Calculated properties

Q: What does TASK give for TaNbWRu (space group F-43m) (remark: doubtful)?
A: The density of states within about 0.2 eV of the Fermi energy is 0.381 states/eV per atom.

Task: estimate the MS2 result for monoclinic Br4HgIn2Pb (space group C2/m).
Answer: CBM effective mass 0.36 m0